First-principles data

## MgCd2Sn (space group P4/mmm)
r2SCAN results
E_f: -0.01 eV/atom

## monoclinic In2SrBa2As3P (space group Cm)
PET-MAD-S 1.6 (machine-learned potential) results
G_H: 21.52 GPa
Young's modulus (Voigt–Reuss–Hill average): 54.52 GPa
Γ-point frequency of the computational cell's topmost phonon branch: 246.9 cm-1
E_mix (ref. Ba2SrIn2As4 and Ba2SrIn2P4, both C2/m): 5.125 meV/atom
VRH Poisson's ratio: 0.267
longitudinal wave velocity of the polycrystalline aggregate: 3.590 km s⁻¹

## NaAgF2 (space group P21/m), +2% uniaxial strain along [100]
GW (G0W0@HSE06) results
computed smallest valence-to-conduction band gap at the same k-point: 4.640 eV

## orthorhombic AgAsSe (space group Pnma)
PET-MAD-S 1.6 (machine-learned potential) results
average volume per atom: 25.7 A^3/atom

## tetragonal TiPt3 intermetallic (space group I4/mmm)
PBEsol+DMFT results
largest long-lived d-shell local moment in the paramagnetic state: 0.075 Bohr magnetons
largest instantaneous d-electron local moment: 1.549 Bohr magnetons
quasiparticle mass renormalisation: 1.034

## SnB2TiS6 (space group R-3), +1% biaxial strain in the (0001) plane, other dimensions held
HSEsol results
computed band gap: 0.91 eV

## monoclinic Pb2TiF8 (lead titanium fluoride) (space group C2/m), constrained to the Sn2TiF8 lattice
HSE06 results
computed smallest valence-to-conduction band gap at the same k-point: 4.300 eV

## tetragonal zircon VBiO4, +2.25% biaxial (001) strain at constant perpendicular cell length
PET-OMAD-S (machine-learned potential) results
ΔE vs. the undeformed cell: 9.620 meV/atom
mean in-plane normal stress in the tension-positive convention: 4.441 GPa

## tetragonal Cs2SrCaAs2 (cesium strontium calcium arsenide) (space group P-4m2)
PBEsol results
remark: doubtful
average high-frequency dielectric constant: 6.337
directionally averaged long-wavelength refractive index: 2.517

## tetragonal CoNi3 intermetallic (space group I4/mmm)
EAM (force field) results
average volume per atom: 11.0 A^3/atom

## rhombohedral LaCoCu2 intermetallic (space group R3m)
PET-OMat-S (machine-learned potential) results
E_f: -0.07 eV/atom

## tetragonal Ti2SiSn (space group I-4m2)
r2SCAN results
wavenumber of the lowest-lying optical phonon at the Brillouin zone centre (negative if imaginary): 128.1 cm-1
e-ph resistivity at 300 K (I ∥ ab): 47.54 micro-ohm cm
c-axis resistivity due to electron-phonon scattering at 300 K: 36.55 micro-ohm cm
EPC constant λ: 0.555
average distance an electron travels between collisions at 300 K: 3.457 nm

## stannite Cu2CdSiTe4 (space group I-42m), +1% biaxial strain in the (110) plane
SevenNet-l3i5+D3(BJ) (machine-learned potential) results
wavenumber of the lowest-lying optical phonon at the Brillouin zone centre (negative if imaginary): 41.05 cm-1

## tetragonal B3N2As (space group I-4m2)
PBEsol results
wavenumber of the lowest-lying optical phonon at the Brillouin zone centre (negative if imaginary): 254.7 cm-1
isotropic average of the lattice thermal conductivity tensor at 300 K: 114.7 W/m·K
lattice thermal conductivity perpendicular to the c axis at 300 K: 137.4 W/m·K
mean κ_lat of the monoisotopic crystal at T = 300 K: 119.3 W/m·K

## orthorhombic TiCu intermetallic (space group Pmma)
r2SCAN results
remark: without LO-TO splitting
highest-frequency Γ mode without LO–TO splitting: 272 cm-1

## BaSrTe2 (space group P4/mmm), +2% uniaxial strain along [001]
M06 results
computed smallest valence-to-conduction band gap at the same k-point: 3.071 eV